Computed values

compound & symmetry & case & functional & remark & result \\
\hline
single La impurity atom in densified SiO2 glass & - & charge q = +3, EF − E_VBM = Eg/2, mean of the per-cell minimum-energy sites & DD-PBE0 on r2SCAN geometries & not checked against measurements; the glass is a bond-switching model & solution energy (against a free La atom) -6.05 eV \\
amorphous In-Ga oxide (In:Ga = 1:1) & - & O atom (bonded to 2 In and 2 Ga; 2.72 Å from the defect) at an O vacancy (charge +2; the missing O was bonded to 3 In; nearest metals In at 2.7 Å, In at 2.7 Å, Ga at 2.8 Å, In at 2.9 Å and In at 3.2 Å) & r²SCAN & such values missed their lab check; a learned potential made the glass & quadrupole coupling C_Q of ¹⁷O 3.26 MHz; field-gradient asymmetry η 0.26 \\
a-InGaO (In:Ga = 2:1) & - & Ga atom (bonded to 4 O at 1.78 to 1.87 Å), quenched sample no. 8, free of defects & r²SCAN & such values missed their lab check; a learned potential made the glass; the sign means little, as η is near 1 & quadrupole coupling C_Q of ⁷¹Ga 14.9 MHz; field-gradient asymmetry η 0.97 \\
In-Ga-Zn oxide (amorphous, 3:1:1 metal atomic ratio) & - & metal with a share of the trapped electrons at an O vacancy (charge 0) & r²SCAN & such values missed their lab check, which had only other elements; a learned potential made the glass; some sites may ionize in a larger cell; some sites aren't minima in HSE06; some sites include a lasting rearrangement of the glass & size of the quadrupole coupling C_Q of ¹¹⁵In (mean over 39 sites where that is In) 227 MHz; size of the quadrupole coupling C_Q of ¹¹⁵In (lowest of 39 sites where that is In) 91 MHz; size of the quadrupole coupling C_Q of ¹¹⁵In (highest of 39 sites where that is In) 519 MHz; scatter (1σ) of the size of the quadrupole coupling C_Q of ¹¹⁵In (over 39 sites where that is In) 95 MHz; size of the quadrupole coupling C_Q of ¹¹⁵In (mean over the 6 sites where it's bonded to 3 O) 303 MHz; size of the quadrupole coupling C_Q of ¹¹⁵In (mean over the 24 sites where it's bonded to 4 O) 224 MHz \\
a-GaZnO (Ga:Zn = 2:1) & - & O atom (bonded to 2 Ga and 1 Zn; 2.75 Å from the defect) (the higher in coupling of 2 such) at an O vacancy (charge 0; the missing O was bonded to 3 Ga; nearest metals Ga at 1.4 Å, Ga at 1.6 Å, Ga at 2.0 Å, Zn at 3.4 Å and Ga at 3.5 Å) & r²SCAN & such values missed their lab check; a learned potential made the glass & quadrupole coupling C_Q of ¹⁷O 5.55 MHz; field-gradient asymmetry η 0.47 \\
amorphous In-Ga oxide (In:Ga = 1:5) & - & O atom (bonded to 1 In and 2 Ga; 3.51 Å from the defect) at interstitial H (charge -1; as a hydroxyl; nearest metals Ga at 2.2 Å, Ga at 2.4 Å, In at 2.7 Å, In at 3.0 Å and Ga at 3.2 Å) & LAK on r2SCAN geometries & such values missed their lab check; a learned potential made the glass; metals trap two of the electrons, and in HSE06 such forms are almost never as stable as charge +1; includes a lasting rearrangement of the glass & quadrupole coupling C_Q of ¹⁷O 3.19 MHz \\
gas-phase dissociative ionization e⁻ + ZrH(iPr)3 → Zr(iPr)3 + H⁺ + 2 e⁻ & - & - & PBE0-D3(BJ)//ωB97X-D3(BJ) & not checked against measurements & thermochemical threshold energy at 0 K 16.77 eV \\
ZrO2 & Pca21 & polar orthorhombic structure, axes b < c < a, in tension along [010], other stresses relaxed & r²SCAN & - & distance between the Zr-O neighbours that the load stretches most (at 0% tensile strain) 2.038 Å; distance between the Zr-O neighbours that the load stretches most (at 1% tensile strain) 2.047 Å; distance between the Zr-O neighbours that the load stretches most (at 2.5% tensile strain) 2.060 Å; distance between the Zr-O neighbours that the load stretches most (at 5% tensile strain) 2.086 Å; distance between the Zr-O neighbours that the load stretches most (at 7.5% tensile strain) 2.121 Å; distance between the Zr-O neighbours that the load stretches most (at 10% tensile strain) 2.168 Å \\
ordered Mg0.5Zn0.5O & Pmc21, No. 26 & Ba_Zn, ordered alloy & DD-RSH-CAM & a charge may not be stable; a further charge may be stable & highest stable charge 1 e \\
C & Fd-3m & Be on C's site next to O on C's site, charge -1, spin 1/2, about Cs symmetry, nucleus: C with 4 C at 1.54 to 1.55 Å, 2.52 Å from the atom with the most spin, mean of 2 alike & HSE & - & isotropic ¹³C hyperfine coupling a 11.8 MHz; axial ¹³C hyperfine coupling b (A∥ = a + 2b) 1.40 MHz; net spin on the atom (in its Voronoi cell) 0.010 electrons; net s spin on the atom (in its PAW sphere) 0.002 electrons; net p spin on the atom (in its PAW sphere) 0.006 electrons \\
zinc-blende gallium(III) arsenide & - & Si_As–O_As, charge -1, spin 1/2, about C1 symmetry, nucleus: Ga with 3 As at 2.46 to 2.47 Å, with the most spin & PBEsol on HSE06 geometries & this charge is never the stable one & net spin on the atom (in its Voronoi cell) 0.303 electrons \\
zinc-blende boron phosphide & - & Sc_B & r²SCAN & - & Bader charge of the Sc atom (defect charge +2) 1.56 e; Bader charge of the Sc atom (defect charge +1) 1.55 e; Bader charge of the Sc atom (defect charge 0) 1.45 e \\
clean (111) surface of Ag & - & reaction AlMe3 → AlMe2* + Me* (dissociative adsorption), 1.15 nm² surface cell & r2SCAN+rVV10 & - & zero-point correction to the activation barrier (from the adsorbed state) -0.01 eV; zero-point correction to the transition-state energy (relative to the separated reactants) 0.00 eV; zero-point correction to the adsorption energy before reaction 0.01 eV; zero-point correction to the reaction energy (from the separated reactants to the product) 0.00 eV \\
short-circuited Ru/wz-Al0.67Sc0.33N/Ru heterostructure with all layers (0001)-oriented & - & ordered-alloy slab of 10 cation planes, minority cations forming zigzag chains, hcp Ru strained to be commensurate with the slab, abrupt single-domain approximation & LDA on r2SCAN+rVV10 geometries & not checked against measurements & out-of-plane electric field in the film (negative if it opposes the polarization) 1.4 MV/cm \\
clean (111) surface of aluminum & - & W atom (in C6O5W; bonded to 6 C, and to Al of the surface) of reacted W(CO)6 (split into C6O5W (on Al) and O (on Al)), surface coverage 0.91 nm⁻² & r2SCAN ΔSCF on r2SCAN+rVV10 geometries & its lab check passed, but had no case like this; its calibration, in a metal, may not carry over; other products may be lower; less sure for a transition metal in a compound & core-level W 4f7/2 binding energy (from the Fermi level, calibrated to one measured line) 31.36 eV \\
the gas-phase dissociative electron attachment e⁻ + Mo(C2Me2)(CO)5 → Mo(CO)5⁻ + MeC≡CMe & - & C2Me2: 2-butyne & PBE0-D3(BJ)//ωB97X-D3(BJ) & not checked against measurements & thermochemical threshold energy at 0 K -0.90 eV \\